{"compound": "hydrogen atom adsorbed on Al/Rh-terminated RhAl (110) at an AlCl precoverage of 3.0 per nm²", "system": "slab area 1.01 × 10⁻¹⁴ cm² per cell", "method": "rev-vdW-DF2", "remark": "this method missed its lab check on clean surfaces; the search may have missed a lower arrangement of the layer", "formation energy relative to H2(g) [eV]": -0.43, "weakening of adsorption relative to the clean surface (positive if weaker) [eV]": 0.06}
{"compound": "Al", "space_group": "Fm-3m", "system": "aluminum interstitial at an edge dislocation with Burgers vector b = 1/2⟨110⟩, b = 1/2⟨110⟩, line direction ⟨112⟩, slip plane (111), defect spacing of 9.8 Å along the line", "method": "RPBE on PBEsol geometries", "remark": "the same calculation in r2SCAN missed its lab check; may not be converged with the cell's size", "binding energy to the dislocation (positive = attractive) [eV]": 2.08}
{"compound": "amorphous mixed oxide of indium, gallium and zinc in the atomic proportions 1:3:6", "system": "O atom (bonded to 4 Zn; 3.96 Å from the defect) at interstitial H (charge -1; as H on metal; nearest metals Zn at 1.7 Å, Ga at 1.9 Å, Zn at 2.1 Å, Ga at 2.4 Å and Zn at 2.9 Å)", "method": "HSE06 on r2SCAN geometries", "remark": "such values missed their lab check; a learned potential made the glass; usually not the lowest form at this charge", "C_Q(¹⁷O) [MHz]": 1.30}
{"compound": "layer of atomic oxygen on the (100) surface of copper", "system": "O areal density 5.1 atoms nm⁻²", "method": "r2SCAN+rVV10 on rescaled rev-vdW-DF2 geometries", "remark": "the same calculation in rev-vdW-DF2 missed its lab check on pure metals", "E_ads per O atom vs. gas-phase H2O − H2, negative when exothermic [eV]": 0.23}